First-principles data

Crystal & Space group & Case & expt. & Theory & Remark & Result \\
\hline
Sr2ScTaO6 & I4/m & - & - & AM05 & - & atomic volume 13.0 Å^3/atom \\
SrRuGa$_{3}$ & I4mm & - & - & DFT-PBEsol & without LO-TO splitting & ω$_{max}$(Γ) 243 cm-1 \\
Ti$_{3}$Ir$_{2}$NiZnAl$_{2}$ & Amm2 & - & - & r²SCAN+SOC & - & computed band gap E$_{g}$ 0.00 eV \\
ordered Sn$_{0.5}$Ge$_{0.5}$Se$_{2}$ & C2/m & -1.5% isotropic strain within the (100) plane & - & r²SCAN+D3(BJ) & - & atomic volume 24.2 Å^3/atom \\
Hf$_{2}$InB$_{2}$ & Cmmm & - & - & r²SCAN-L & - & formation enthalpy -0.60 eV per atom \\
cubic potassium zinc trifluoride & - & - & a = 4.055 Å (cubic perovskite, X-ray diffraction), density = 4.024 g/cm³ (cubic perovskite, 295 K, X-ray density) & DFT-r2SCAN & - & a 4.046 Å; crystallographic density D$_{x}$ 4.047 g cm⁻³; ⟨d$_{NN}$⟩ 2.191 Å; average nearest-neighbor distance around Zn (CN = 6) 2.023 Å \\
niobium monoselenide & P$\bar{6}$m2 & - & - & rev-vdW-DF2 & - & N(E) within ~0.4 eV of E$_{F}$ 0.715 states/eV per atom \\
ZrSn$_{2}$S$_{5}$Se & Cm & - & - & rVV10 & - & atomic volume 24.3 Å^3/atom \\